Crystal & System & Method & Remark & Result \\
\hline
underdense amorphous InGaZnO4 of density 5.24 g/cm³ & O atom (bonded to 3 Ga at 1.86 to 1.88 Å), pristine, quenched model 7 & LAK on r2SCAN geometries & such values missed their lab check; a learned potential made the glass & oxygen-17 quadrupolar coupling C_Q 6.02 MHz \\
a-InGaZnO (In:Ga:Zn = 2:1:2) & O atom (bonded to 2 Ga and 2 Zn at 1.85 to 2.36 Å), pristine, quenched model 3 & LAK on r2SCAN geometries & such values missed their lab check; a learned potential made the glass & oxygen-17 quadrupolar coupling C_Q 2.44 MHz \\
a-InGaZnO (In:Ga:Zn = 1:3:6) & O atom (bonded to 1 In, 1 Ga and 1 Zn at 1.80 to 2.02 Å), pristine, quenched model 3 & LAK on r2SCAN geometries & such values missed their lab check; a learned potential made the glass & oxygen-17 quadrupolar coupling C_Q 3.87 MHz \\
indium zinc oxide (amorphous, 1 In per 3 Zn) & O atom (of a hydroxyl; neighbours Zn at 2.05 Å (which has 4 O), Zn at 2.09 Å (4 O), Zn at 2.13 Å (5 O); H at 0.968 Å; 0.97 Å from the defect) at interstitial H (charge +1; as a hydroxyl; nearest metals Zn at 2.3 Å, Zn at 2.4 Å, Zn at 2.5 Å, Zn at 2.6 Å and Zn at 2.7 Å) & r2SCAN meta-GGA & such values missed their lab check; a learned potential made the glass & oxygen-17 quadrupolar coupling C_Q -6.16 MHz; EFG tensor asymmetry 0.34 \\
a-InGaZnO (In:Ga:Zn = 4:1:1) & O atom (bonded to 2 In and 1 Ga; 3.73 Å from the defect) at interstitial H (charge +1; as a hydroxyl; nearest metals In at 2.7 Å, In at 2.8 Å, In at 2.9 Å, In at 3.0 Å and In at 3.1 Å) & LAK on r2SCAN geometries & such values missed their lab check; a learned potential made the glass; includes a lasting rearrangement of the glass & oxygen-17 quadrupolar coupling C_Q 4.89 MHz \\
a-InGaZnO (In:Ga:Zn = 3:1:2) & O atom (of a hydroxyl; neighbours Zn at 1.94 Å (which has 4 O), In at 2.13 Å (4 O); H at 1.023 Å; 1.02 Å from the defect) at interstitial H (charge -1; as a hydroxyl; nearest metals Zn at 2.5 Å, Ga at 2.6 Å, Zn at 2.6 Å, Zn at 2.6 Å and In at 2.7 Å) & r2SCAN meta-GGA & such values missed their lab check; a learned potential made the glass; it may ionize in a larger cell; metals trap two of the electrons, and in HSE06 such forms are almost never as stable as charge +1; includes a lasting rearrangement of the glass & oxygen-17 quadrupolar coupling C_Q 5.47 MHz; EFG tensor asymmetry 0.23 \\
a-InGaZnO (In:Ga:Zn = 1:2:1) & O atom (bonded to 1 Ga and 3 Zn at 1.90 to 2.10 Å), pristine, quenched model 2 & r2SCAN meta-GGA & such values missed their lab check; a learned potential made the glass & oxygen-17 quadrupolar coupling C_Q 2.26 MHz; EFG tensor asymmetry 0.54 \\
indium zinc oxide (amorphous, 5 In per 1 Zn) & O atom (bonded to 4 In; 3.90 Å from the defect) at an O vacancy (charge +2; the missing O was bonded to 4 In; nearest metals In at 2.1 Å, In at 2.2 Å, In at 2.3 Å, In at 2.3 Å and In at 3.4 Å) & HSE06 on r2SCAN geometries & such values missed their lab check; a learned potential made the glass; includes a lasting rearrangement of the glass & oxygen-17 quadrupolar coupling C_Q -1.29 MHz \\